Computed values

Compound; Space group; System; Functional; Remark; Result
GaN; -; point defect Re_{Ga}, net magnetization 0 μB (q = +4), 1 μB (q = +3); hybrid DFT (HSE06); an unsure charge correction; "(4+/3+) CTL above the VBM 0.20 eV; (4+/3+) CTL below the CBM 3.02 eV"
a bilayer of α-In2Se3 (fourfold side up) on α-In2Se3 (fourfold side down) in AbBcA BaCcB stacking; -; at +4% biaxial strain, sites lettered from the bottom, anions in capitals; HSE06 on r²SCAN+rVV10 geometries; not checked against measurements; calculated band gap 0.9 eV
the aqueous cleavage of the Si-Ge bond of SiH(OH)2-GeH3 (a cluster model of SiGe) by OH⁻; -; 3 further explicit waters, etchant at 1 mol/L, associative path; ωB97M-V/C-PCM//B3LYP-D4; "this method missed its lab check; the change with temperature is unreliable; ωB97M-V's barriers for Ge and SiGe are far above those from measured etch rates"; common logarithm of the transition-state theory (TST) rate per bond per second in 1 molar etchant at 80 °C 6.9
H_i in a-In-Ga-Zn-O (In:Ga:Zn = 3:2:1); -; averaged over samples, E_F at the CBM, relative to ½H₂; HISS; "a learned potential made the glass; not checked against measurements"; "formation energy of the energetically most favourable site, charge +1 -0.87 eV; defect formation energy at the lowest-energy site (q = -1, only the hydride counted for q = -1) 0.36 eV"
pair of neutral Li and Ca atoms in vacuum; -; lowest state found, referenced to the free atoms; scalar-relativistic LDA; not checked against measurements; "interatomic potential energy U(r) at r = 2.2 Å 0.725 eV; interatomic potential energy U(r) at r = 2.4 Å 0.344 eV; interatomic potential energy U(r) at r = 2.6 Å 0.000 eV; interatomic potential energy U(r) at r = 2.8 Å -0.273 eV; interatomic potential energy U(r) at r = 3 Å -0.419 eV"
a-Ta₂O₅ (4.7 OH/nm²); -; "reaction AcOH → OAc* + H* (by O-H scission; AcOH = acetic acid), slab cell with a surface area of 1.27 nm²"; r²SCAN+rVV10; "not checked against measurements; one patch of a glass that a learned potential made; the slab has a lower form"; final-state energy with products adsorbed, relative to reactants at infinite separation -1.27 eV
wurtzite AlN with Li on 4.17% of the cation sites and Si on 8.33% of the cation sites; -; stress-free, one quasi-random Al42Si4Li2N48 cell; DFT (r2SCAN); not checked against measurements; "a-axis length 3.099 Å; unit-cell parameter c 4.961 Å"
unsupported 12-cation-layer Hf₀.₅Zr₀.₅O₂ (011) slab cleaved from the centrosymmetric orthorhombic Pbcn phase; -; hkl relative to a 4.9 Å × 5.7 Å × 5.2 Å cell, alternating Hf and Zr cation planes, unpassivated; r²SCAN+rVV10; not checked against measurements; "interlayer separation Δz between cation planes 7 and 8 (plane 1 on the higher-vacuum-level side) 1.902 Å; interlayer separation Δz between cation planes 8 and 9 (plane 1 on the higher-vacuum-level side) 1.879 Å; interlayer separation Δz between cation planes 9 and 10 (plane 1 on the higher-vacuum-level side) 2.002 Å; interlayer separation Δz between cation planes 10 and 11 (plane 1 on the higher-vacuum-level side) 1.938 Å; interlayer separation Δz between cation planes 11 and 12 (plane 1 on the higher-vacuum-level side) 1.563 Å"
NiAl; Pm-3m; free-standing 1.15 nm diameter [110] nanowire, 36 atoms per repeat, as Al18Ni18; RPBE on rescaled r²SCAN geometries; not checked against measurements; "energy per atom relative to the bulk crystal at 0 K 0.500 eV atom⁻¹; excess energy normalized by the nominal surface area at 0 K 1.90 J/m2"
gas-phase reaction CF3 → CF2 + F; -; -; ωB97M(2)//PBE0-D3(BJ); -; bond dissociation energy at 298 K (as an enthalpy) 347.2 kJ mol⁻¹
a free-standing (010) film of 6 cation layers cut from polar orthorhombic (Pca21) ZrO2; -; polar axis c, with 2 HCl taken up on each face per 27 Å² cell; HSE06 on r²SCAN+rVV10 geometries; "not checked against measurements; sensitive to the arrangement of H; the k-mesh can miss a band edge"; "mean IE of the two faces 8.68 eV; mean electron affinity of the two faces 3.99 eV; calculated band gap (counting any surface states) 4.7 eV"
the Σ3 (111)[1-10] symmetric tilt grain boundary in fluorite NiSi2; -; -; PBEsol + Landauer transport; the same calculation in r2SCAN missed its lab check on pure metals' clean boundaries; "Sharvin-corrected specific resistance 3.80 fΩ m²; mean reflection coefficient for electrons 69.9 %; Landauer conductance per unit cross-sectional area 0.1842 ×10¹⁵ S/m²"
an O vacancy with added F near the interface of amorphous SiO2 on amorphous InGaZnO4; -; 6.4 Å into the amorphous InGaZnO4 from interface 1; HISS; "one site in one model; shallow levels aren't counted"; stable charge state across the a-InGaZnO₄ band gap 1 e
Mo(N(CH3)2)4 adsorbed on Mo(321); -; -; RPBE//rev-vdW-DF2; "the same calculation in rev-vdW-DF2 missed its lab check; some starts fell apart, so it may be short-lived"; "surface binding energy of the adsorbate, E_b (negative if bound) -0.95 eV; formation energy referenced to solid Mo and gas-phase CH₄, NH₃ and H₂ 9.99 eV"
La3Al; Pm-3m; r2SCAN structure; r²SCAN + Boltzmann transport with a constant mean free path; "this method missed its lab check; the lattice has imaginary phonons at 295 K in one or more functionals"; "Hall carrier concentration n_H at 295 K (from the magnitude of the mean R_H) 6.00 ×10²² cm⁻³; Hall mobility at 295 K divided by the mean free path in nm 0.907 cm²/(V s)"
formation of H* and O* from OH* on the Si-terminated IrSi(011) slab (bulk lattice parameters b < a < c); -; -; rev-vdW-DF2; this method missed its lab check; activation energy (E_a) relative to the adsorbed reactant state 1.43 eV
In-Zn-O in the amorphous phase (In:Zn at. ratio 1:2); -; "O atom (bonded to 1 In and 3 Zn; 3.17 Å from the defect) at interstitial H (charge +1; as a hydroxyl; nearest metals Zn at 2.5 Å, In at 2.5 Å, In at 2.7 Å, In at 2.7 Å and In at 2.8 Å)"; DFT (r2SCAN); "such values missed their lab check; a learned potential made the glass"; "¹⁷O quadrupole coupling constant (C_Q) 2.03 MHz; quadrupolar asymmetry 0.76"
clean C54 TiSi₂(001) surface; -; "Al atom (in C2H6AlCl; bonded to 2 C and Cl, and to 2 Si and 2 Ti of the surface) of reacted AlMe2Cl (inserted into a surface bond), adsorbate coverage of 0.64 per nm²"; PBEsol ΔSCF on r²SCAN+rVV10 geometries; "its lab check passed, but had no case like this; the thin slab distorts; the surface is metastable, as it has a lower form; its calibration, in a metal, may not carry over; other products may be lower"; Al 2p3/2 XPS peak position on a Fermi-referenced binding-energy scale calibrated with one measured line 73.62 eV
CoSi₂; Fm3̄m, cubic; point defect Mg_{Co}, chemical-potential range limited by precipitation of the pure elements or by vacancies forming spontaneously, without other compounds as competing phases; PBEsol on r²SCAN geometries; not checked against measurements; "defect formation energy of dissolved Mg, Co-rich chemical potentials, bulk Mg reference 3.86 eV; defect formation energy of dissolved Mg, Si-rich chemical potentials, bulk Mg reference 2.13 eV"
hydroxylated bixbyite In2O3(111), with 3.4 bridging OH per nm²; -; "reaction O-H* + O-GaMe2* → (O)2GaMe* + CH4 (later ligand exchange; following O-H* + GaMe3 → O-GaMe2* + CH4; the grafted Ga is bonded to one O and one OH of the surface), 1.78 nm² cell"; rev-vdW-DF2//r²SCAN+rVV10; not checked against measurements; reaction energy to the separated products at the best site found 0.49 eV
β-Si₃N₄; -; point defect Ge_{N}, N site type: 3 × Si at mean 1.73 Å, spin polarization 0 μB at q = +3 and 1 μB at q = +2, metastable minimum used for q = +3; DFT (r2SCAN); "one charge is never the lowest (negative U); one charge would lose its carrier to a band; such values missed their lab check"; relaxation energy in charge state +2, from the equilibrium geometry of charge state +3 1.70 eV
ZnO:In (P63mc, [In] = 2.6×10²¹ cm⁻³, 6.25% of Zn sites); -; without spin-orbit coupling, periodic arrangement of neutral dopant atoms, undoped bulk r2SCAN cell dimensions; TASK on r²SCAN geometries; not checked against measurements; cell volume times rms matrix element of the dopant potential between conduction states separated by 0.60 Å⁻¹ and lying 1.05 eV from the band edge 110 eV Å³
bond scission in CH₂C(C)CH* to give CH₂CC* and CH* on Ru(0001) with a pre-existing CN adlayer of density 3.9 nm⁻²; -; lateral cell area: 1.02 nm²; RPBE//rev-vdW-DF2; -; "activation energy (E_a) relative to the adsorbed reactant state 0.54 eV; ΔΔE_TS (covered − clean, each vs. gas phase) 0.54 eV"
InGaZnO₄; P2/m, monoclinic; V_{Ga}-Si_{Ga} pair, host with row-type Ga–Zn order, defect in charge state q = -2; DFT (r2SCAN); such values missed their lab check; "O 1s XPS binding energy shift from the pristine host (initial-state approximation, one atom 1.1 Å away from the defect center) -1.23 eV; O 1s XPS binding energy shift from the pristine host (initial-state approximation, one atom 2.3 Å away from the defect center) -0.41 eV; O 1s XPS binding energy shift from the pristine host (initial-state approximation, one atom 2.4 Å away from the defect center) -0.10 eV; O 1s XPS binding energy shift from the pristine host (initial-state approximation, one atom 2.6 Å away from the defect center) -1.57 eV; O 1s XPS binding energy shift from the pristine host (initial-state approximation, one atom 2.7 Å away from the defect center) -1.83 eV; O 1s XPS binding energy shift from the pristine host (initial-state approximation, one atom 3.1 Å away from the defect center) -1.20 eV"